Simulation summary

PBEsol predicts that interstitial N at the Σ3 (111)[1-10] symmetric tilt grain boundary in fluorite NiSi2 (1 solute atom per 0.88 nm²) (remark: not checked against measurements) has an E$_{seg}$,min (bulk interstitial reference in NiSi$_2$, negative = bound) of -0.76 eV.